DFT results

| compound | case | functional | remark | result |
|---|---|---|---|---|
| wurtzite Al0.67Sc0.33N in which Ca replaces 6.25% of the cations and 2.08% of the N sites are left vacant for charge compensation | stress-free, Al29Sc16Ca3N47 SQS supercell, one configuration, monodomain | LDA | not checked against measurements | e33 2.72 C/m²; e31 -0.69 C/m²; e15 -0.35 C/m²; effective e31 of a clamped film -2.57 C/m² |
| Pca2₁ ZrO2 with 12.5% Ce on the cation sites | fully relaxed, one Zr28Ce4O64 special quasirandom structure (SQS), single-domain, x_1 along the long axis and x_3 along P, with P referenced to fluorite | HSE06 | not checked against measurements | e33 -1.49 C/m²; e31 -1.90 C/m²; e32 -1.74 C/m²; e15 -0.27 C/m²; e24 0.65 C/m² |
| O-deficient orthorhombic Pca2_1 HfO2 with uncompensated vacancies on 6.25% of the O sites | fully relaxed (zero stress), Hf32O60 supercell, single ferroelectric domain, Voigt axes 1 ∥ long lattice vector and 3 ∥ P counted from fluorite | r²SCAN | not checked against measurements | e33 -1.77 C/m²; e31 -1.49 C/m²; e32 -1.41 C/m²; e15 -0.17 C/m²; e24 0.68 C/m² |
| polar o-Hf0.5Zr0.5O2 with 12.5% of the cations replaced by Gd and 3.12% of the O sites left vacant as compensation | (001) layer strained biaxially by -2%, random alloy modelled by a single Hf14Zr14Gd4O62 SQS, no domain walls, long axis as 1 and polarization direction as 3, fluorite taken as the nonpolar reference | GGA-PBEsol | not checked against measurements | e33 -0.36 C/m²; e31 0.23 C/m²; e32 -1.31 C/m²; e15 0.35 C/m²; e24 0.91 C/m² |
| wurtzite GaN with Mg on 8.33% of the cation sites and Hf on 8.33% of the cation sites | stress-free, one quasi-random Ga40Mg4Hf4N48 cell, single domain | HSE06 | not checked against measurements | e33 1.23 C/m²; e31 -0.48 C/m²; e15 -0.28 C/m²; effective e31 of a clamped film -0.88 C/m² |
| wurtzite GaN with Li on 8.33% of the cation sites and P on 8.33% of the cation sites | stress-free, one quasi-random Ga40Li4P4N48 cell, single domain | r²SCAN | not checked against measurements; functionals disagree widely | e33 0.35 C/m² |
| wurtzite Al0.67Sc0.33N with Ga on 16.7% of the cation sites | (0001) film at +3% biaxial strain, one quasi-random Al24Sc16Ga8N48 cell, single domain | r²SCAN | not checked against measurements | e33 3.29 C/m²; e31 -0.57 C/m²; e15 -0.06 C/m²; effective e31 of a clamped film -3.07 C/m² |
| wurtzite GaN doped with 16.7% Lu on the cation sites | (0001) thin film under +1% biaxial strain, one quasirandom Ga40Lu8N48 supercell, monodomain state | GGA-PBEsol | not checked against measurements | e33 1.45 C/m²; e31 -0.44 C/m²; e15 -0.23 C/m²; effective e31 of a clamped film -1.03 C/m² |
| wurtzite-type GaN with lithium substituted on 2.08% and zirconium on 4.17% of the cation sites | stress-free, Ga45Zr2LiN48 SQS supercell, one configuration, monodomain | LDA | not checked against measurements | e33 1.00 C/m²; e31 -0.49 C/m²; e15 -0.32 C/m²; effective e31 of a clamped film -0.78 C/m² |
| wurtzite GaN with Gd on 8.33% of the cation sites | (0001) film at +2% biaxial strain, one quasi-random Ga44Gd4N48 cell, single domain | GGA-PBEsol | not checked against measurements | e33 1.34 C/m²; e31 -0.32 C/m²; e15 -0.18 C/m²; effective e31 of a clamped film -0.75 C/m² |
| wurtzite Ga0.75Sc0.25N doped with 2.08% Gd on the cation sites | stress-free, Ga35Sc12GdN48 SQS supercell, one configuration, monodomain | GGA-PBEsol | not checked against measurements | e33 1.55 C/m²; e31 -0.51 C/m²; e15 -0.28 C/m²; effective e31 of a clamped film -1.24 C/m² |
| wurtzite ZnO doped with 25% Cd on the cation sites | (0001) thin film under -1% biaxial strain, one quasirandom Zn36Cd12O48 supercell, monodomain state | r2SCAN+rVV10 | not checked against measurements | e33 1.32 C/m²; e31 -0.75 C/m²; e15 -0.59 C/m²; effective e31 of a clamped film -1.50 C/m² |